Calculated properties

| formula | space group | system | theory | remark | result |
|---|---|---|---|---|---|
| bare Ni(111) | - | ordered monolayer of the amine C12H27N (R-NH2 → RNH2*, R = dodecyl), 4.81 molecules per nm², 1 per cell | r²SCAN+rVV10 on rev-vdW-DF2 geometries | this kind of calculation missed its lab check; such changes were mostly too negative | ΔWF upon coating -3.04 eV |
| antipolar orthorhombic (Pbca) Hf0.5Zr0.5O2 doped with 3.12 cat.% Ba, charge-compensated by oxygen vacancies on 1.56% of the O sites | - | epitaxially strained to the (111) plane of the polar phase at +2% biaxial strain, in its own lowest-energy orientation, single Zr16Hf15BaO63 SQS | PBEsol | not checked against measurements | energy relative to the polar o-phase (Pca2_1) film -3.4 meV per formula unit |
| wurtzite GaN | P63mc | Au on Ga's site, charge -1, spin 1/2, about C3v symmetry, nucleus: N with 3 Ga at 1.88 to 1.90 Å and 1 Au at 2.22 Å, 2.22 Å from the atom with the most spin, mean of 3 alike | HSE06 | - | isotropic part of the nitrogen-14 hyperfine tensor 3.41 MHz; axial part b of the ¹⁴N hyperfine interaction (A∥ = a_iso + 2b) 3.17 MHz; C_Q(¹⁴N) 0.59 MHz; quadrupolar asymmetry parameter η_Q 0.53; integrated spin magnetization in the atom's Voronoi volume 0.058 electrons; s contribution to the site's PAW-sphere spin magnetisation 0.002 electrons |
| (101) face of alpha-cristobalite SiO2 with 2.4 O-bound trimethylsilyl groups and 2.4 OH groups per square nanometre | - | Cl atom (in Cl2OS; bonded to S; Cl-S 2.43 Å) of reacted SOCl2 (turned into CH3Cl2OS (with CH3 from the slab, on Si)), adsorbate coverage of 0.61 per nm² | r²SCAN on r²SCAN+rVV10 geometries | one of several forms of this termination; other products may be lower | ground-state Bader charge of Cl -0.58 e; QTAIM charge of Cl in the presence of the core hole, including the hole's charge 0.07 e; adsorbate Bader electron gain in the core-hole state (overstates charge transfer) 0.18 |
| TiAl | P4/mmm | L10 structure, in compression along [100], other stresses relaxed | r2SCAN | run without spin, though a magnetic state lies lower at the highest stress | lateral strain ε_lat normal to the plane containing the load axis and [010] at 12% longitudinal compressive strain 5.7 %; lateral strain ε_lat normal to the plane containing the load axis and [010] at 14% longitudinal compressive strain 7.2 %; lateral strain ε_lat normal to the plane containing the load axis and [010] at 16% longitudinal compressive strain 8.7 % |
| Ge(100)-(2×1), with one H on each dimer atom | - | Ru atom (in HO3Ru; bonded to 3 O, and to 2 Ge of the surface) of reacted RuO4 (split into GeHO3Ru (with GeH from the slab, on Ge) and O (on Ge)), coverage 0.78 per nm² | HSE06 ΔSCF on r²SCAN+rVV10 geometries | not checked against measurements; other products may be lower; less sure, as electrons probably drifted into a level that the hole pulls down; less sure for a transition metal in a compound | ΔE_B(Ru 3d5/2) relative to Ru bound to 4 O in RuO4(g) -9.11 eV |
| 3C-SiC | F-43m | interstitial As, charge +5 | r²SCAN + T-matrix | not checked against measurements; the defect's scattering is probably a little low; a charged defect's resonance can depend on the cell's size | ν_res, lowest resonant scattering frequency of phonons, sharp or broad, from phase shifts 6.8 THz |
| a free-standing (010) film of 6 cation layers cut from antipolar orthorhombic (Pbca) Hf0.5Zr0.5O2 | - | indexed on a 10.0 × 5.2 × 5.1 Å cell, Hf and Zr in alternate planes, with 2 × (O replaced by 2 F) on each face per 51 Å² cell | r²SCAN+rVV10 | not checked against measurements | effective coordination number in cation layer 1, counted from the surface with the higher vacuum level 6.1; effective coordination number in cation layer 2, counted from the surface with the higher vacuum level 6.9; effective coordination number in cation layer 3, counted from the surface with the higher vacuum level 6.8; effective coordination number in cation layer 4, counted from the surface with the higher vacuum level 6.9; effective coordination number in cation layer 5, counted from the surface with the higher vacuum level 6.9; effective coordination number in cation layer 6, counted from the surface with the higher vacuum level 6.0 |
| CuCl bulk | F-43m | etch reaction CuCl(s) + pyridine(g) → CuCl(py)(g) (py = pyridine) | RPBE//r²SCAN+rVV10 | only r2SCAN+rVV10 has a lab check's verdict | overall energy of reaction per atom etched -0.43 eV |
| β-Si3N4(0001) with NH2 and NH coverages of 6.0 and 6.0 nm⁻² | - | etch step (*N)SnF3 + HF(g) + H2O(g) → *NH + H2O(g) + SnF4(g) (HF breaking the last Sn-N back bond, with H2O as the proton's relay; once the site has reacted with 2 HF; Sn in place of the reacting Si atom; the site also has a dative bond to *NH; the site also has a dative bond to *NH2), cell area 1.50 nm² | RPBE//r²SCAN+rVV10 | not checked against measurements; a proton is already shared or passed in the adsorbed state | combined adsorption energy E_ads of both molecules in the pre-reaction complex (negative if favourable) -0.69 eV |
| 2H-WS2 | P63/mmc | Na on W's site | DD-RSH-CAM | a charge may not be stable | q_min (lowest stable charge state) -3 e |
| reaction Pt(acac)2(g) + 23 O3(g) → Pt(s) + 10 CO2(g) + 23 O2(g) + 7 H2O(g) | - | acac: acetylacetonate | RPBE//rev-vdW-DF2 | this method missed its lab check, putting depositions too far uphill | ΔE_elec of reaction -81.91 eV; Gibbs reaction energy at 200 °C, all gases at 1 bar each -92.66 eV; Gibbs reaction energy at 300 °C, all gases at 1 bar each -94.96 eV; Gibbs reaction energy at 400 °C, all gases at 1 bar each -97.20 eV |
| O-doped wurtzite Al0.75Sc0.25N with O on 6.25% of anion sites and charge-compensating vacancies on 2.08% of cation sites | - | (0001) film with ε_xx = ε_yy = +1% in the film plane, one Al35Sc12N45O3 SQS supercell, all dipoles reversed together via the layered hexagonal structure | HSE06 on r²SCAN+rVV10 geometries | not checked against measurements | energy barrier to polarisation reversal, ΔE_b 221.4 meV per formula unit |
| HI* → H* + I* on CO-precovered Rh(111) (9.9 CO/nm²) | - | supercell area of 1.01 nm² | RPBE//rev-vdW-DF2 | any barrier to entering the layer is left out | E_TS − E(gas-phase reactant) 1.24 eV |
| added boron atom in amorphous WN | - | single model, transition state limiting the easiest long-range path, neighbours N (1.46 Å), W (2.07 Å), W (2.15 Å), W (2.39 Å), ZPE not included | r2SCAN | not checked against measurements; a most stable site has a host atom moved to another place, and a lower one may have been missed; an unconverged hop may be higher; for H in metallic glasses such barriers are mostly above the measured ones; a learned potential made the glass | diffusion energy barrier 3.42 eV |
| Cu | Fm-3m | free-standing 3.1 nm thick (111) film, 15 atomic layers, with 9 O atoms/nm² adsorbed in an ordered layer on the top face, 300 K, current along [1-21] | r2SCAN | not checked against measurements; magnetic here, unlike the bulk, perhaps spuriously; functionals differ widely on its moments | G_ball/W (ΔE_F = -0.2 eV) 36.1 G₀/nm; G_ball/W (ΔE_F = -0.1 eV) 36.4 G₀/nm; G_ball/W (ΔE_F = +0.1 eV) 36.1 G₀/nm; G_ball/W (ΔE_F = +0.2 eV) 34.5 G₀/nm |